GaIn₃Se₂Te₂ (P3m1, #156) by MACE-MPA-0+D3(BJ) (machine-learned potential) => elastic tensor component C44 6.92 GPa, Poisson's ratio (Voigt–Reuss–Hill average) 0.301
Sc2S2Se (I-4m2) by r2SCAN meta-GGA (remark: doubtful: the cell is unstable against strain in DFT) => polycrystalline shear modulus in the Voigt-Reuss-Hill approximation 14.23 GPa, Young's modulus (Voigt–Reuss–Hill average) 39.99 GPa, elastic tensor component C11 106.9 GPa, elastic tensor component C12 37.50 GPa, elastic tensor component C13 51.34 GPa, elastic tensor component C33 152.4 GPa
cubic diamond (carbon), (111)-oriented surface, film thickness: 12.4 Å, termination: H by LAK => valence band maximum below the vacuum level 3.6 eV
MoS₂ (molybdenum(IV) sulfide), Sb(S) defect in a sheet, 4.17% Sb substitution by DFT-LDA (remark: doubtful: the moment doesn't fit the electron count, so bands are partly filled on this k-mesh) => net spin magnetic moment per cell 0.880 μB, largest atomic spin magnetic moment 0.093 μB
D022 niobium trialuminide by PW91 => density of states within about 0.4 eV of the Fermi energy 0.158 states/eV per atom
AlGaPSb (R3m, #160), Ge(Sb) defect, 25% Ge substitution by r2SCAN meta-GGA => density of states within about 0.4 eV of the Fermi energy 0.138 states/eV per atom
Ni3Sn2Bi2 (C2/m), (001) surface, 5.2 Å film by DFT (PBEsol) => average distance from each atom to its closest neighbor 2.545 Å, slab thickness between the outermost nuclei 3.176 Å, minimum interatomic distance 2.487 Å
zinc-blende gallium(III) antimonide (F4̄3m, #216), Vac(Ga)× defect, supercell of 32 atoms by DFT (PBE) (remark: doubtful) => net spin magnetic moment per cell 0.000 μB, largest atomic spin magnetic moment 0.000 μB